GeI2La2 (P-3m1, trigonal), free-standing 2D crystal, number of layers: 3; r2SCAN+D3(BJ) (remark: doubtful); hole effective mass (harmonic mean over directions): 0.434 m0
ordered MgGe0.5Si0.5As2 (I-4, tetragonal); PBEsol; hole effective mass (harmonic mean over directions): 0.197 m0; shear modulus (VRH average): 25.91 GPa; VRH-averaged elastic modulus E: 67.90 GPa; elastic tensor component C11: 92.25 GPa; elastic tensor component C12: 44.81 GPa; elastic tensor component C13: 50.23 GPa
Ge2TeSSe2 (P21); rev-vdW-DF2; hole effective mass (harmonic mean over directions): 0.727 m0
Gd3CuO6 (P-1); PBEsol; hole effective mass (harmonic mean over directions): 1.418 m0; shear modulus (VRH average): 56.76 GPa; VRH-averaged elastic modulus E: 149.4 GPa; largest local magnetic moment (spin contribution): 6.845 μ_B; Poisson's ratio ν_H in the Hill approximation: 0.316; polycrystalline longitudinal sound velocity: 5.129 km/s